Computed values

- SeI⁻ formation by electron attachment to gas-phase SeHI with loss of a neutral hydrogen atom: PBE0-D3(BJ)//ωB97X-D3(BJ) (remark: not checked against measurements) 0 K thermochemical limit for the reaction 0.47 eV
- rhombohedral P2Pd15 [R-3, No. 148], r2SCAN-optimized geometry: HSE06 + Boltzmann transport with a constant relaxation time (remark: the same calculation in r2SCAN missed its lab check on Hall coefficients for a constant mean free path; the mean Hall coefficient's sign depends on the scattering that is assumed) low-field Hall coefficient R0 for H ∥ a at T = 295 K -6.36 ×10⁻¹⁰ m³/C, weak-field ordinary Hall constant at 295 K for a c-axis field (positive if hole-like) -4.64 ×10⁻¹⁰ m³/C, direction-averaged initial slope dρ_H/dB of the ordinary Hall resistivity at 295 K (negative if electron-like) -5.79 ×10⁻¹⁰ m³/C
- (0001) slab of AlN in the wurtzite structure between the SrO faces of shorted SrNbO3(001) electrodes, 8 cation layers thick, cubic perovskite SrNbO3 strained to match the film, single domain with abrupt interfaces: r²SCAN+rVV10 (remark: not checked against measurements) second in-plane principal strain ε2 of the electrode lattice-matched to the film (tension positive) -5.7 %, algebraically larger principal strain of the electrode made commensurate with the film (compression negative) -2.0 %
- 4H-CSi [P6_3mc, No. 186], complex of an interstitial hydrogen atom and phosphorus incorporated on the silicon sublattice, 4H polytype, charge +1, spin 1/2, on the hexagonal site of Si, about C3v symmetry, nucleus: C with 1 H at 1.09 Å and 3 Si at 1.86 Å, 2.84 Å from the atom with the most spin: DFT-HSE06 (remark: this charge is never the stable one) A_iso(¹³C) 25.2 MHz, dipolar part of the ¹³C hyperfine interaction, (A∥ − A_iso)/2 6.78 MHz, Voronoi spin population of the atom 0.047 electrons, s contribution to the site's PAW-sphere spin magnetisation 0.005 electrons, p contribution to the site's PAW-sphere spin magnetisation 0.037 electrons
- amorphous In-Ga-Zn-O (In:Ga:Zn = 3:1:2), In atom (bonded to 5 O; 3.68 Å from the defect) at an O vacancy (charge +2; the missing O was bonded to 1 In and 2 Zn; nearest metals Zn at 2.2 Å, In at 2.6 Å, Zn at 2.9 Å, Zn at 3.2 Å and In at 3.2 Å): LAK on r²SCAN geometries (remark: such values missed their lab check, which had only other elements; a learned potential made the glass) ¹¹⁵In C_Q 324 MHz
- Ir in place of one Cu atom 2.1 Å below the Cu(111) surface: rev-vdW-DF2 (remark: this method missed its lab check on pure metals) E_sub (Ir replacing Cu, solid Ir and Cu as references) 0.44 eV, E_segr from a like site at 4.1 Å depth to this site (negative if exothermic) 0.21 eV
- β-Si3N4 [P63/m], Ge on N's site, charge +2, spin 1/2, on the N site with 3 Si at a mean 1.73 Å, about C1 symmetry, nucleus: Si with 3 N at 1.69 to 1.72 Å and 1 Ge at 2.23 Å, 2.23 Å from the atom with the most spin: DFT-HSE06 (remark: this charge is never the stable one) Voronoi spin population of the atom 0.031 electrons, s contribution to the site's PAW-sphere spin magnetisation 0.002 electrons, p contribution to the site's PAW-sphere spin magnetisation 0.010 electrons, integrated d spin density inside the atomic PAW sphere 0.005 electrons
- dissociative electron attachment to gas-phase C2F5Cl yielding Cl⁻ and C2F5, parent molecule: chloropentafluoroethane: B2GP-PLYP-D3(BJ)//ωB97X-D3(BJ) (remark: not checked against measurements) 0 K thermochemical limit for the reaction -0.02 eV
- polar Pca2₁ phase of Hf0.25Zr0.75O2 with 12.5 cat.% Gd and compensating vacancies on 3.12% of O sites, zero pressure, one Zr21Hf7Gd4O62 SQS: r²SCAN+rVV10 (remark: the polar phase is strongly distorted; a more distorted form of the stress-free polar phase is lower) density 7.203 g/cm3, effective frequency of the polar phonons 260 1/cm
- amorphous InGaZnO4, reaction Ga-O + H2 → Ga-H + H-O of one molecule with one Ga-O bond, at one 2.11 Å bond picked as typical, with the attacked Ga bonded to 5 O, and the leaving O to 1 Zn, 2 In and 1 Ga at angles of 98°, 110° and 139° to the bond: transition-state theory on r²SCAN+rVV10 (remark: not checked against measurements; a learned potential made the glass; other bonds change too; the search is unsure in glasses with a metal; reducing the cations instead may be far more favourable; no tunnelling or back reaction) log10 of the reaction rate constant k in s⁻¹ at 400 °C, starting from the molecular precursor state beside the bond -2.2, common logarithm of the rate per bond in s⁻¹ at sorption equilibrium with 1 bar of gas at 400 °C -11.0, log10 of the reaction rate constant k in s⁻¹ at 900 °C, starting from the molecular precursor state beside the bond 3.7, common logarithm of the rate per bond in s⁻¹ at sorption equilibrium with 1 bar of gas at 900 °C -3.6
- hcp Ru(0001) / C49 ZrSi2(001) junction, stacking from bottom to top, 17:4 coincidence cell, strain ≤ 1.9%, close-packed rows rotated by 11° from one crystal to the next: DFT-r2SCAN (remark: this method missed its lab check; an idealized interface) Wa for ZrSi2 over Ru 3.60 J/m^2
- wurtzite OZn [P6_3mc, No. 186], complex of an interstitial lithium atom and copper incorporated on the zinc sublattice, minimum-energy configuration at every charge state: DD-r²SCAN (remark: not checked against measurements) defect relaxation volume in charge state +1 at EF = E_VBM 5.1 Å3, relaxation volume for q = +1, EF at the CBM 7.6 Å3, rate of change of the formation energy with equibiaxial tensile strain in (001), charge +1, Fermi level at the top of the valence band -65 meV/%, dE_f/dε for uniaxial stress ∥ [100] (ε > 0 in tension, q = +1, EF = E_VBM, min. over orientations) -40 meV/%, formation energy change per unit tensile strain under [100] uniaxial stress, highest value over orientations, q = +1, EF at the valence band maximum -5 meV/%